With DFT (r2SCAN), we obtain for griceite (lithium fluoride) a bulk modulus K of 78 GPa. When LiF (Fm-3m) is measured, the bulk modulus is 69.58 GPa (NaCl structure, 298 K, from single-crystal elastic constants).